Calculated properties

Cu$_2$Mg$_3$(AsO$_4$)$_3$ (space group No. 15); r2SCAN; rate of change of the band gap with pressure: 16.9 meV/GPa; calculated band gap volume deformation potential: -1.97 eV; calculated direct-gap volume deformation potential a$_V$: -1.99 eV; log-log slope of magnetic moment versus volume: 0.01; hydrostatic bulk modulus: 116 GPa
potassium bismuth double tungstate (space group No. 15); r2SCAN+SOC; valence-band spin splitting: 0.00 meV; linear spin-splitting coefficient for holes: 0.00 eV Å; conduction-electron spin splitting: 0.00 meV; k-linear conduction-band spin-splitting coefficient: 0.00 eV Å
Te2SeO7 (space group Pmn21); r2SCAN+rVV10; stiffness matrix element C$_{44}$: 31.7 GPa; stiffness matrix element C$_{55}$: 22.7 GPa; stiffness matrix element C$_{66}$: 24.4 GPa
Rb$_2$N$_2$Te (space group No. 15); r2SCAN+rVV10; E(VB) − E(VB−1): 0.00 eV
Sc4Co2CuGa (space group R-3m); r2SCAN; shear elastic modulus: 56.3 GPa; modulus of elasticity: 141 GPa; transverse contraction ratio: 0.25; calculated density: 5.31 g/cm³; hydrostatic bulk modulus: 93.7 GPa; universal anisotropy factor A$_U$: 0.42
CsTiVF$_6$ (space group No. 74); r2SCAN+U; opposite-spin valence band edge below the VBM: 5.37 eV; absolute difference between majority- and minority-spin CBM energies: 0.71 eV
TiV5Au2 (space group P-4m2); r2SCAN; width of the hyperbolic region: 0.00 eV; average imaginary part of the interband relative permittivity (800–2500 nm): 53
Fe$_4$CoRh$_3$ (space group No. 123); r2SCAN; volume magnetization μ$_{0M}$: 2.03 T; degree of spin polarisation at the Fermi energy: -70 %
BaZnMnF$_6$ (space group No. 149); r2SCAN+U; atomic volume: 16.1 Å³ per atom
Cr$_2$Ge$_2$O$_7$ (space group No. 12); HSE06; magnitude of the largest Cr magnetic moment within atomic spheres: 2.49 μB
V$_2$Pd$_9$Sn (space group No. 123); r2SCAN; N(E$_F$) including spin-orbit coupling: 0.40 per eV per atom
CaPd$_3$Rh$_4$O$_{12}$ (space group No. 204); HSE06; calculated energy band gap: 0.00 eV
BaSc(AsO$_4$)$_2$ (space group No. 12); r2SCAN; electron effective mass at 2° from [101]: 0.96 m_0; electron mass parallel to the b-axis: 8.4 m_0; electron effective mass at 18° from [10−1]: 11 m_0
CsNaAsCl6 (space group P312); r2SCAN+rVV10; atomic volume: 32.8 Å³ per atom
TiNb2B6 (space group P6/mmm); r2SCAN; ⟨V$_{Bader}$⟩(Ti): 8.4 Å3; ⟨V$_{Bader}$⟩(Nb): 11.3 Å3; ⟨V$_{Bader}$⟩(B): 8.3 Å3
Cs$_3$Sc$_2$As$_3$ (space group No. 11); r2SCAN+SOC; r²SCAN energy gap with spin-orbit interaction: 0.71 eV
RbSbTeO$_6$ (space group No. 149); r2SCAN; m$_e$* in the ab plane: 0.44 m_0; m$_e$* along c: 0.97 m_0
Rb$_2$Cr$_2$GeSe$_6$ (space group No. 12); HSE06; calculated minimum direct band gap: 1.55 eV
Rb$_2$Ag$_2$NpS$_4$ (space group No. 12); r2SCAN+rVV10 shifted to the HSE06 gap; zero-frequency electronic refractive index: 2.34; high-frequency dielectric constant: 5.50; refractive index at a wavelength of 589 nm: 2.62; long-wavelength Δn: 0.250; optical anisotropy Δn (589 nm): 0.547; direct absorption edge (α = 1 μm⁻¹): 2.09 eV
NiRuSbO$_6$ (space group No. 163); r2SCAN+U; occupation n_5p per Sb atom: 1.0; barycentre of the filled part of the Sb 5p band referenced to the valence band edge E$_v$: -5.38 eV; occupation n_2p per O atom: 4.9; barycentre of the filled part of the O 2p band referenced to the valence band edge E$_v$: -3.33 eV
Mn4Sb3As (space group P-6m2); r2SCAN (remark: metallic, and in good metals electrons carry most of the heat); Pugh's ductility index (B/G): 1.67; v$_l$: 3.84 km s⁻¹; v$_t$: 2.22 km s⁻¹; average elastic wave velocity v$_m$: 2.46 km s⁻¹; Debye characteristic temperature: 267 K; minimum lattice thermal conductivity κ$_{min}$: 0.61 W/(m K)
Y$_3$Ru$_2$Ge$_2$ (space group No. 57); r2SCAN; calculated energy band gap: 0.00 eV
AgBiZnO4 (space group Imma); HSE06; calculated energy band gap: 0.40 eV
Sr$_3$Pd$_4$In$_4$ (space group No. 71); r2SCAN; electronic DOS at the Fermi energy: 0.42 per eV per atom